Ag1 O7 P2 Sc1 [P21/c] / r²SCAN / avg. Bader vol. (Ag): 20.5 Å3 / avg. Bader vol. (Sc): 8.3 Å3 / avg. Bader vol. (P): 2.8 Å3 / avg. Bader vol. (O): 15.1 Å3
Ir4 Si3 Sr1 [P4/mmm] / r²SCAN / avg. Bader vol. (Sr): 16.3 Å3 / avg. Bader vol. (Ir): 21.0 Å3 / avg. Bader vol. (Si): 10.7 Å3
Ag1 F1 O2 Te1 [P21/m] / r2SCAN+rVV10 / avg. Bader vol. (Ag): 19.6 Å3 / avg. Bader vol. (Te): 17.7 Å3 / avg. Bader vol. (O): 13.1 Å3 / avg. Bader vol. (F): 14.7 Å3
Cm2GeCl2 [P-3m1] / r2SCAN+rVV10 / average Bader volume of Cm: 21.5 Å3 / avg. Bader vol. (Ge): 31.4 Å3 / avg. Bader vol. (Cl): 31.1 Å3
Ho3Pt2Ga9 [Immm] / r²SCAN / avg. Bader vol. (Ho): 16.6 Å3 / avg. Bader vol. (Pt): 23.1 Å3 / avg. Bader vol. (Ga): 17.4 Å3
C1 O3 Sc4 [Pm-3m] / r²SCAN / avg. Bader vol. (Sc): 9.3 Å3 / avg. Bader vol. (C): 16.5 Å3 / avg. Bader vol. (O): 12.4 Å3
Au6 Mg5 [Immm] / r²SCAN / avg. Bader vol. (Mg): 5.7 Å3 / avg. Bader vol. (Au): 28.5 Å3
B6 Mn21 Nb2 [Fm-3m] / r²SCAN / avg. Bader vol. (Nb): 14.7 Å3 / avg. Bader vol. (Mn): 11.4 Å3 / avg. Bader vol. (B): 9.8 Å3